Calculations on CoPdGe2Si2 [R3m] with r2SCAN yield a mean atomic volume of 15.1 Å^3/atom. Calculations on an ultrathin sheet of cobalt(II) fluorosulfate (CoS2O6F2) [P-3] (layer count 2) with rVV10 yield a maximum local spin moment of 2.612 Bohr magnetons.